Computed values

When the process RhBr(CO)$_2$(g) + e⁻ → Rh(CO)$_2$(g) + Br⁺(g) + 2e⁻ is calculated with ωB97M-V//ωB97X-D3(BJ) (remark: not checked against measurements), the E$_{th}$ (thermochemical, 0 K) is 14.80 eV.

We ran B2GP-PLYP-D3(BJ)//ωB97X-D3(BJ) on dissociative electron ionisation of an isolated InCl$_2$(NSi$_2$H$_6$) molecule into InCl$_2$⁺, neutral NSi$_2$H$_6$ and 2 outgoing electrons (remark: not checked against measurements) and found that its E$_{th}$ (thermochemical, 0 K) is 11.47 eV.

When the AlH⁻ + PH$_3$⁺ ion-pair channel of gas-phase AlH(PH$_3$) under electron impact is calculated with CCSD(T)//ωB97X-D3(BJ) (remark: not checked against measurements), the E$_{th}$ (thermochemical, 0 K) is 9.82 eV.

When the gas-phase ion-pair formation e⁻ + TaCl5(NHMe2) → TaCl4(NHMe2)⁺ + Cl⁻ + e⁻ is calculated with ωB97M-V//ωB97X-D3(BJ) (remark: not checked against measurements), the E$_{th}$ (thermochemical, 0 K) is 6.69 eV.

We ran PBE0-D3(BJ)//ωB97X-D3(BJ) on dissociative electron capture by SiF$_3$(OSiH$_3$) in the gas phase giving SiF$_3$ + SiH$_3$O⁻ (remark: not checked against measurements) and found that its E$_{th}$ (thermochemical, 0 K) is 2.85 eV.

We ran ωB97M-V//ωB97X-D3(BJ) on ion-pair production in the gas phase (e + SnH$_3$(NH$_2$) → SnH$_3$⁺ + NH$_2$⁻ + e) (remark: not checked against measurements) and found that its E$_{th}$ (thermochemical, 0 K) is 10.01 eV.

We ran B2GP-PLYP-D3(BJ)//ωB97X-D3(BJ) on the gas-phase dissociative ionization e⁻ + LaCl3(OH2) → LaCl2(OH2) + Cl⁺ + 2 e⁻ (remark: not checked against measurements) and found that its E$_{th}$ (thermochemical, 0 K) is 18.41 eV.

We ran CCSD(T)//ωB97X-D3(BJ) on dissociative electron capture by P(SH)$_3$ in the gas phase giving P(SH)$_2$ + SH⁻ (remark: not checked against measurements) and found that its E$_{th}$ (thermochemical, 0 K) is 0.31 eV.

When the gas-phase ion-pair formation e⁻ + Mo(CO)4(CNMe) → Mo(CO)3(CNMe)⁻ + CO⁺ + e⁻ (CNMe: methyl isocyanide) is calculated with B2GP-PLYP-D3(BJ)//ωB97X-D3(BJ) (remark: not checked against measurements), the E$_{th}$ (thermochemical, 0 K) is 14.49 eV.

When the gas-phase ion-pair formation e⁻ + SnH(vinyl) → SnH⁺ + C2H3⁻ + e⁻ is calculated with PBE0-D3(BJ)//ωB97X-D3(BJ) (remark: not checked against measurements), the E$_{th}$ (thermochemical, 0 K) is 9.50 eV.

When the gas-phase ion-pair formation e⁻ + TiCl4(NH3) → TiCl4⁻ + NH3⁺ + e⁻ is calculated with r2SCAN-D4//ωB97X-D3(BJ) (remark: not checked against measurements), the E$_{th}$ (thermochemical, 0 K) is 8.14 eV.

We ran ωB97M-V//ωB97X-D3(BJ) on dissociative electron ionisation of an isolated MoBr$_2$(CO)$_2$ molecule into MoBr$_2$(CO)⁺, neutral CO and 2 outgoing electrons (remark: not checked against measurements) and found that its E$_{th}$ (thermochemical, 0 K) is 9.67 eV.